Computed values

With DFT-r2SCAN, we obtain for interfacial Zn in the Mo(110)/Ti-TiN(111) coincidence interface (Ti-terminated TiN) (area per solute 0.98 nm², supercell with 14:13 surface cells, rotation angle 0.8°, in-plane strains in TiN of 0.2% and -2.7%) (remark: this method missed its lab check; an idealized interface, with no sites tried inside the TiN) an effect of solute on work of separation, per solute atom, Rice-Wang (positive = cohesion-enhancing, negative = embrittling), Mo-side fracture surface carrying the solute of -0.68 eV and a change in work of separation per area for cleavage that leaves the solute on molybdenum of -0.11 J m-2. With RPBE, we obtain for Zn substituting for Cu at the (112)[1-10] symmetric tilt grain boundary in θ-CuAl2 (one solute atom per 0.83 nm²) (remark: not checked against measurements; the fracture surfaces are metastable) a Rice-Wang embrittlement energy per solute atom, signed negative for embrittlers and positive for cohesion enhancers, solute not redistributed after cleavage of -0.22 eV. Calculations on germanium at the (20$\bar{2}$1)[1$\bar{2}$10] symmetric tilt grain boundary in hcp ruthenium (1 solute atom per 0.72 nm²) with RPBE (remark: only its sign in r2SCAN was checked against measurements) yield an effect of solute on work of separation, per solute atom, Rice-Wang (positive = cohesion-enhancing, negative = embrittling), ground-state solute site on either fracture surface of -1.30 eV. With DFT-r2SCAN, we obtain for Mo-for-Si substitution at the Si-terminated CoSi$_{2}$(111)/N-terminated TaN(0001) (WC-type) CSL interface (area per solute 0.86 nm², supercell with 7:12 surface cells, rotation angle 10.9°, in-plane strains in TaN of -2.2% and -2.2%) (remark: this method missed its lab check; an idealized interface, with no sites tried inside the TaN; a lower structure may exist; the clean interface may be only metastable; the conductor would break within itself first; the fracture surfaces are metastable) a ΔW$_{sep}$ per solute atom (Rice-Wang), solute on the TaN fracture surface, negative for embrittlement of 0.02 eV and a change in work of separation per unit area, solute on the TaN fracture surface of 0.00 J m-2. With DFT-PBEsol, we obtain for Pt at the coincidence interface of Ru(0001) with Ti-terminated TiN(111) (one solute atom per 1.01 nm², matched at 16:13 surface cells, rotated by 13.9°, TiN strained by 0.3% and 0.3%) (remark: the same calculation in r2SCAN missed its lab check; an idealized interface, with no sites tried inside the TiN; the conductor would break within itself first) a ΔW$_{sep}$ per solute atom (Rice-Wang), solute on the TiN fracture surface, negative for embrittlement of -0.19 eV. Calculations on Ge in the symmetric tilt Σ3(112)/[1$\bar{1}$0] GB of fcc Ir (1 solute atom per 0.72 nm²) with DFT-r2SCAN (remark: only its sign was checked against measurements) yield an effect of solute on work of separation, per solute atom, Rice-Wang (positive = cohesion-enhancing, negative = embrittling), ground-state solute site on either fracture surface of -2.01 eV and a change in work of separation per unit area (solute at its most stable site on either fracture surface) of -0.44 J m-2. With DFT-r2SCAN, we obtain for Cr impurity at the Σ5 (210)[001] symmetric tilt grain boundary in face-centered cubic Cu (1 solute atom per 0.86 nm²) (remark: only its sign was checked against measurements) an effect of solute on work of separation, per solute atom, Rice-Wang (positive = cohesion-enhancing, negative = embrittling), ground-state solute site on either fracture surface of 0.11 eV and a change in work of separation per unit area (solute at its most stable site on either fracture surface) of 0.02 J m-2. Calculations on Ti substituting for Al at the coincidence interface of Al-terminated θ-CuAl2(001) with two sheets of graphene (a single solute atom per 1.08 nm², 3:20 in-plane cell ratio, misoriented by 15°, graphene strained 3.5%/-0.4%) with RPBE+D4 (remark: the same calculation in r2SCAN missed its lab check; an idealized interface, with no sites tried inside the graphene; its dispersion energy is unsure; its electronic state is unsure) yield a ΔW$_{sep}$ per solute atom (Rice-Wang), solute on the CuAl$_{2}$ fracture surface, negative for embrittlement of 0.00 eV.